Simulation summary

r²SCAN+rVV10//rev-vdW-DF2 predicts that the surface reaction SiH2I2* → SiHI2* + H* over CoSi(100) (Co/Si termination) at an acac coverage of 2.6 per nm² (1.56 nm² cell, acac: acetylacetonate) (remark: the same calculation in rev-vdW-DF2 missed its lab check on clean surfaces' barriers; it may split as it lands; the slab's lower magnetic state isn't used) has an energy barrier for the surface reaction from the adsorbed initial state of 0.20 eV.
rev-vdW-DF2 gives the reaction Rh(CH2CHCHCH2)(Cp)* → Rh(CH2CHCCH2)(Cp)* + H* on Rh(111) precovered with 12.7 H per nm² (cell cross-section 1.57 nm^2) (remark: this method missed its lab check on clean surfaces' barriers; an adsorbate's ring lies on the surface, and has nearly left its metal; an adsorbed state may be short-lived; the barrier may be too high, as the path starts above the reactants' lowest state) an energy barrier for the surface reaction from the adsorbed initial state of 1.62 eV.
r²SCAN+rVV10//rev-vdW-DF2 gives the reaction Al(hfac)(CH3)* → Al(hfac)* + CH3* on Al/Cu-terminated η2-CuAl(001) (axes b < c < a) (hfac: hexafluoroacetylacetonate) (remark: the same calculation in rev-vdW-DF2 missed its lab check) an energy barrier for the surface reaction from the adsorbed initial state of 1.38 eV.
RPBE//rev-vdW-DF2 gives the dissociation of adsorbed CH2OH into adsorbed CH2 and OH on Si-terminated ZrSi2(021) (lattice parameters c < a < b) an energy barrier for the surface reaction from the adsorbed initial state of 1.05 eV.
optB88-vdW//rev-vdW-DF2 predicts that the reaction Ni(CH2CHCH2)(Cp)* → Ni(CH2CHCH)(Cp)* + H* on Ni/Si-terminated NiSi(111) precovered with 2.6 Si per nm² (cell cross-section 1.16 nm^2) (remark: the same calculation in rev-vdW-DF2 missed its lab check on clean surfaces' barriers) has an energy barrier for the surface reaction from the adsorbed initial state of 1.20 eV.
r²SCAN+rVV10//rev-vdW-DF2 predicts that CF* decomposition to C* and F* over carbon-covered Ru(0001) (3.9 C adatoms per nm²) (cell cross-section 1.02 nm^2) (remark: the same calculation in rev-vdW-DF2 missed its lab check on clean surfaces' barriers; the layer rearranges into a higher form than its reference, and a lower one may exist; the search may have missed a lower arrangement of the layer) has an energy barrier for the surface reaction from the adsorbed initial state of 1.35 eV, a reverse barrier referenced to the products adsorbed separately of 1.20 eV and a difference in gas-referenced transition-state energy between the covered and clean surfaces (covered − clean) of 0.93 eV.
RPBE//rev-vdW-DF2 gives scission of a ring bond in cyclo[C(CH)CHCHCHCH]*, yielding CHCHCHCHCCH*, on Ir(100) an energy barrier for the surface reaction from the adsorbed initial state of 0.81 eV.
r²SCAN+rVV10//rev-vdW-DF2 predicts that Zr(CH3C(CH2)CH3)F3(ads) → ZrF3(ads) + CH3C(CH2)CH3(ads) on D0₂₃ ZrAl3(110) (Al-terminated) (remark: the same calculation in rev-vdW-DF2 missed its lab check) has an energy barrier for the surface reaction from the adsorbed initial state of 1.49 eV.
RPBE//rev-vdW-DF2 predicts that the breakup of surface-bound CH2NH into an adsorbed CH2N fragment and one hydrogen adatom on the scandium/silicon-terminated (010) face of ScSi (c the shortest axis, b the longest) has an energy barrier for the surface reaction from the adsorbed initial state of 1.15 eV and a TS energy vs. gas-phase reactant of 0.00 eV.
RPBE//rev-vdW-DF2 predicts that Ta(CH3O)4(NH)* → Ta(CH3O)4N* + H* on the N-terminated ε-TaN(10-11) surface has an energy barrier for the surface reaction from the adsorbed initial state of 0.96 eV.
optB88-vdW//rev-vdW-DF2 predicts that the reaction AlH(dmap)* → Al(dmap)* + H* on Al-terminated Ni2Al3(10-11) (dmap: 1-dimethylamino-2-propoxide) (remark: the same calculation in rev-vdW-DF2 missed its lab check) has an energy barrier for the surface reaction from the adsorbed initial state of 0.48 eV.
r²SCAN+rVV10//rev-vdW-DF2 predicts that the reaction CH2CH(CH2)O* → CH2CH(CH)O* + H* on Pt(111) (remark: the same calculation in rev-vdW-DF2 missed its lab check) has an energy barrier for the surface reaction from the adsorbed initial state of 1.00 eV.